With r2SCAN meta-GGA, we obtain for orthorhombic CsCu2VSe4 in #28 a net magnetization of 0.00 μB per atom.
Calculations on betaII-Li2MnSiO4 with r2SCAN meta-GGA yield a net magnetization of 0.00 μB per atom.
With HSEsol, we obtain for cubic CsCu2As in #227 a net magnetization of 0.00 μB per atom.
Calculations on rhombohedral Li2MgB2F2 in #160 with GGA-PBE yield a net magnetization of 0.00 μB per atom.
Calculations on monoclinic KMnF4 in #15 with r2SCAN meta-GGA (remark: the magnetic order is undecided) yield a net magnetization of 0.67 μB per atom.
With r2SCAN meta-GGA, we obtain for MgZrRu6B in F-43m a net magnetization of 0.17 μB per atom.
With r2SCAN+U, we obtain for tetragonal Cs2ZnNiO4 in #82 (remark: the magnetic order is undecided) a net magnetization of 0.00 μB per atom.
Calculations on defect chalcopyrite CdAl2Se4 with r2SCAN meta-GGA yield a net magnetization of 0.00 μB per atom.
With r2SCAN meta-GGA, we obtain for RaCu2O4 in Cmmm a net magnetization of 0.00 μB per atom.
Calculations on tetragonal RbCoO2 in #122 with HSE06 hybrid DFT yield a net magnetization of 0.00 μB per atom.
With r2SCANh, we obtain for Cu2GaTe2I in I-4m2 a net magnetization of 0.00 μB per atom.
With r2SCAN meta-GGA, we obtain for KYbMg2O4 in P4/mmm a net magnetization of 0.00 μB per atom.
With r2SCAN meta-GGA, we obtain for orthorhombic CaLuRu2B4 in #26 a net magnetization of 0.00 μB per atom.
Calculations on CaIr2B2 in Fddd with GGA-PBE yield a net magnetization of 0.00 μB per atom.
With r2SCAN meta-GGA, we obtain for tetragonal Y2BeC2 in #139 a net magnetization of 0.00 μB per atom.
With LAK, we obtain for orthorhombic K2P3 in #70 a net magnetization of 0.00 μB per atom.
Calculations on rhombohedral Rh4Pt2BeAl6 in #166 with r2SCAN meta-GGA yield a net magnetization of 0.00 μB per atom.
With HSE06 hybrid DFT, we obtain for monoclinic Lu3GaO6 in #14 a net magnetization of 0.00 μB per atom.
Calculations on monoclinic MgZrNb2S6 in #8 with r2SCAN meta-GGA (remark: the magnetic order is undecided) yield a net magnetization of 0.09 μB per atom.
With r2SCAN+U, we obtain for monoclinic Cr2TiO8 in #12 a net magnetization of 0.00 μB per atom.
Calculations on rhombohedral Ag3AsI6 in #146 with r2SCAN meta-GGA yield a net magnetization of 0.00 μB per atom.
Calculations on tetragonal ordered CuI0.5Br0.5 in #115 with r2SCAN+rVV10 yield a net magnetization of 0.00 μB per atom.
Calculations on cubic Li2ThPb in #225 with r2SCAN meta-GGA yield a net magnetization of 0.00 μB per atom.
With r2SCAN+rVV10, we obtain for orthorhombic AlNbO4 in #36 a net magnetization of 0.00 μB per atom.
Calculations on Ba2InTaO6 in Fm-3m with r2SCANh yield a net magnetization of 0.00 μB per atom.
Calculations on monoclinic Ca2YNbO6 in #14 with r2SCANh yield a net magnetization of 0.00 μB per atom.
Calculations on monoclinic Y2Hf2O7 in #9 with r2SCAN meta-GGA yield a net magnetization of 0.00 μB per atom.
With r2SCAN+U, we obtain for K3Mn2As2F13 in C2/m a net magnetization of 0.00 μB per atom.
Calculations on orthorhombic KHgZn in #62 with r2SCAN meta-GGA yield a net magnetization of 0.00 μB per atom.
With r2SCAN meta-GGA, we obtain for orthorhombic NbO2 in #71 a net magnetization of 0.00 μB per atom.
Calculations on cubic ScNi2Sb in #225 with r2SCAN meta-GGA yield a net magnetization of 0.00 μB per atom.
With r2SCAN meta-GGA, we obtain for K2NaVO4 in I-4 a net magnetization of 0.00 μB per atom.